Simulation summary

Within r²SCAN, Sc$_{4}$P$_{3}$ [R-3m, No. 166] is found to have a volume-normalized absorption cross section of a small nanosphere in water (400–700 nm) of 16 μm²/μm³ and a volume-normalized absorption cross section of a small nanosphere in water (700–1350 nm) of 7.0 μm²/μm³. Within HSE, InMoO$_{4}$ [P-3m1, No. 164] is found to have a theoretical smallest direct band-gap energy E$_{g}$,dir of 4.19 eV and a theoretical E$_{g}$ (with SOC) of 4.09 eV.